Within DFT (LDA), MgCdHgSe3 (P3m1) is found to have a lowest q = 0 optical phonon frequency ν_opt (minus sign if imaginary) of 23.36 cm⁻¹. Ge5Si3 (P3m1) was studied in PET-MAD-S 1.6 (machine-learned potential), where its lowest q = 0 optical phonon frequency ν_opt (minus sign if imaginary) equals 58.45 cm⁻¹. In2GaBi3 (P3m1) was studied in PET-OMAD-S (machine-learned potential), where its lowest q = 0 optical phonon frequency ν_opt (minus sign if imaginary) equals 16.06 cm⁻¹. WCrAlC (P63mc) was studied in MACE-MPA-0 (machine-learned potential), where its lowest q = 0 optical phonon frequency ν_opt (minus sign if imaginary) equals 62.25 cm⁻¹. Within PET-MAD-S 1.6 (machine-learned potential), Ge3N4 (P31c) (at 4 GPa) is found to have a lowest q = 0 optical phonon frequency ν_opt (minus sign if imaginary) of 114.9 cm⁻¹. GeO2 (P6422) (on the lattice of TiO2) was studied in MACE-MPA-0 (machine-learned potential), where its lowest q = 0 optical phonon frequency ν_opt (minus sign if imaginary) equals 70.89 cm⁻¹. titanium monosilicide (Cmmm) (+2.25% biaxial strain in the (001) plane) was studied in DFT (PBE), where its lowest q = 0 optical phonon frequency ν_opt (minus sign if imaginary) equals 121.8 cm⁻¹. Pb3HgS4 (R-3m) was studied in PET-MAD-S 1.6 (machine-learned potential), where its lowest q = 0 optical phonon frequency ν_opt (minus sign if imaginary) equals 33.86 cm⁻¹. Within PET-OMat-S (machine-learned potential), Mg2STe (P3m1) is found to have a lowest q = 0 optical phonon frequency ν_opt (minus sign if imaginary) of 58.83 cm⁻¹. Within DFT (PBE), AlGaAs2 (P-4m2) (on the lattice of AlGaP2) is found to have a lowest q = 0 optical phonon frequency ν_opt (minus sign if imaginary) of 62.66 cm⁻¹. Within DFT (PBEsol), strontium titanate (P4mm) (at 5 GPa) (remark: doubtful) is found to have a lowest q = 0 optical phonon frequency ν_opt (minus sign if imaginary) of 70.90 cm⁻¹. Within DFT (PBE), KBa3Ru2O9 (P63/mmc) is found to have a lowest q = 0 optical phonon frequency ν_opt (minus sign if imaginary) of -62.92 cm⁻¹. Within DFT (PBEsol), MoSiC2 (R3m) is found to have a lowest q = 0 optical phonon frequency ν_opt (minus sign if imaginary) of 134.9 cm⁻¹. ZrCd2 (I4/mmm) (+3% biaxial strain in the (001) plane, other dimensions held) was studied in PET-OMAD-S (machine-learned potential), where its lowest q = 0 optical phonon frequency ν_opt (minus sign if imaginary) equals 88.75 cm⁻¹. Sc2GaN3 (Immm) (+3.6% uniaxial strain along [100]) was studied in PET-OMat-S (machine-learned potential), where its lowest q = 0 optical phonon frequency ν_opt (minus sign if imaginary) equals 93.13 cm⁻¹. SrCaZr2O6 (P4/mmm) was studied in DFT (PBE), where its lowest q = 0 optical phonon frequency ν_opt (minus sign if imaginary) equals -149.8 cm⁻¹. Within Stillinger-Weber (force field), Cd6S3Se2Te (Cm) is found to have a lowest q = 0 optical phonon frequency ν_opt (minus sign if imaginary) of 65.06 cm⁻¹. Within DFT (PBEsol), Sn2SSe (Pmm2) is found to have a lowest q = 0 optical phonon frequency ν_opt (minus sign if imaginary) of -53.84 cm⁻¹. BaSrNb2O6 (P4/mmm) was studied in DFT (LDA), where its lowest q = 0 optical phonon frequency ν_opt (minus sign if imaginary) equals 88.54 cm⁻¹. Within PET-OMAD-S (machine-learned potential), TiTa5C6 (P-3m1) is found to have a lowest q = 0 optical phonon frequency ν_opt (minus sign if imaginary) of 70.91 cm⁻¹. SnSi4C5 (R3m) was studied in PET-OMAD-S (machine-learned potential), where its lowest q = 0 optical phonon frequency ν_opt (minus sign if imaginary) equals 98.06 cm⁻¹. Within SevenNet-l3i5 (machine-learned potential), naquite (iron monosilicide) (-0.8% biaxial strain in the (001) plane) is found to have a lowest q = 0 optical phonon frequency ν_opt (minus sign if imaginary) of 140.1 cm⁻¹. Within DFT (PBE), anatase-type ZrO2 (I41/amd) is found to have a lowest q = 0 optical phonon frequency ν_opt (minus sign if imaginary) of 129.7 cm⁻¹. A nanosheet of zirconium disulfide (on the lattice of ZrSe2) was studied in DFT (PBE), where its lowest q = 0 optical phonon frequency ν_opt (minus sign if imaginary) equals 126.7 cm⁻¹. Within rev-vdW-DF2, hcp palladium is found to have a lowest q = 0 optical phonon frequency ν_opt (minus sign if imaginary) of 74.49 cm⁻¹. Within vdW-DF-cx, fluorite-type lutetium dihydride (+1.5% biaxial strain in the (110) plane) is found to have a lowest q = 0 optical phonon frequency ν_opt (minus sign if imaginary) of 921.6 cm⁻¹. ScInAlN3 (Imm2) was studied in PET-OMat-S (machine-learned potential), where its lowest q = 0 optical phonon frequency ν_opt (minus sign if imaginary) equals -158.5 cm⁻¹. hexagonal-diamond germanium (P63/mmc) (at 4.5 GPa) was studied in DFT (r2SCAN), where its lowest q = 0 optical phonon frequency ν_opt (minus sign if imaginary) equals 51.02 cm⁻¹. B1 silicon carbide (+3.6% uniaxial strain along [111], other dimensions held) was studied in DFT (PBE), where its lowest q = 0 optical phonon frequency ν_opt (minus sign if imaginary) equals 306.9 cm⁻¹. Within MACE-MPA-0+D3(BJ) (machine-learned potential), BeCd2HgS4 (Pmm2) is found to have a lowest q = 0 optical phonon frequency ν_opt (minus sign if imaginary) of 26.67 cm⁻¹. Within DFT (PBEsol), Zn2SSe (P3m1) (+2% biaxial strain in the (0001) plane) is found to have a lowest q = 0 optical phonon frequency ν_opt (minus sign if imaginary) of 63.80 cm⁻¹ and an ε_∞ (isotropic average) of 6.643. Within DFT (PBE), ThCr2Si2-type YIr2Si2 (at 9 GPa) is found to have a lowest q = 0 optical phonon frequency ν_opt (minus sign if imaginary) of 113.8 cm⁻¹.